First-principles data

Formula, Space group, Theory, Result
strontium palladium germanide SrPd5Ge3, "Cmcm, orthorhombic", DFT-r2SCAN, average Bader charge of Sr 1.46 e; average Bader charge of Pd -0.41 e; average Bader charge of Ge 0.19 e
palladium gold antimonide PdAu2Sb6, "P-31m, trigonal", r2SCAN+rVV10, average Bader charge of Pd -0.45 e; average Bader charge of Au -0.67 e; average Bader charge of Sb 0.30 e